First-principles data

spinel AgIn<sub>5</sub>S<sub>8</sub> by HSE -> smallest vertical energy difference, up to 5 eV, between the electron band and the next band near the conduction band edge in HSE06 1.26 eV, HSE06 limited electron DOS mass 0.14 mₑ
GeSiAs<sub>2</sub> (Cm) by HSE -> smallest vertical energy difference, up to 5 eV, between the electron band and the next band near the conduction band edge in HSE06 0.57 eV
AlSi<sub>8</sub>As (Pmn2<sub>1</sub>) by HSE -> smallest vertical energy difference, up to 5 eV, between the electron band and the next band near the conduction band edge in HSE06 0.00 eV
Cd3Te2S (Cmc21) by HSE -> smallest vertical energy difference, up to 5 eV, between the electron band and the next band near the conduction band edge in HSE06 0.97 eV, HSE06 max(⟨m<sub>e</sub>*⟩, ⟨m<sub>h</sub>*⟩) 0.92 mₑ
Mg3Se2S (P63/mmc) by HSE -> smallest vertical energy difference, up to 5 eV, between the electron band and the next band near the conduction band edge in HSE06 0.11 eV, HSE06 limited electron DOS mass 1.00 mₑ
CuCd<sub>2</sub>GaS<sub>4</sub> (Cm) by HSE -> smallest vertical energy difference, up to 5 eV, between the electron band and the next band near the conduction band edge in HSE06 1.38 eV
Sr<sub>4</sub>Sb<sub>2</sub>Se (Cc), carriers: both by HSE -> smallest vertical energy difference, up to 5 eV, between the electron band and the next band near the conduction band edge in HSE06 0.13 eV, m<sub>h</sub>* in the lightest direction (HSE06) 0.28 mₑ, largest principal hole effective mass (HSE06) 0.80 mₑ, assured valence-band density of states effective mass at the HSE06 level 0.41 mₑ, valence-band N<sub>v</sub>*K* at the HSE06 level 0.9, assured hole complexity factor calculated with the HSE06 hybrid functional 0.9
2H-LiNbSe2 (P63/mmc) by HSE -> smallest vertical energy difference, up to 5 eV, between the electron band and the next band near the conduction band edge in HSE06 0.57 eV, HSE06 limited electron DOS mass 1.73 mₑ